Within r2SCAN, a Ga atom (neighbours O at 1.83, 1.87, 1.88 and 2.34 Å; H at 1.69 Å; nearest metal Ga at 2.93 Å; 1.69 Å from the defect) at an O vacancy holding one H (charge +1; as H on metal; the missing O was bonded to 1 In, 1 Ga and 2 Zn; nearest metals Ga at 1.9 Å, Zn at 2.0 Å, In at 2.3 Å, Zn at 2.6 Å and Ga at 3.5 Å) in low-density amorphous InGaZnO₄ (5.53 g/cm³) (remark: not checked against measurements; a learned potential made the glass; without the cell's charged background, about 0.2 eV higher per unit of positive charge; with the core hole its sign may differ) is found to have an initial-state chemical shift of the Ga 1s binding energy from its mean in the defect-free film of 0.58 eV and an initial-state Ga 1s core-level shift (CLS) from the same atom's binding energy in the pristine structure of 0.56 eV.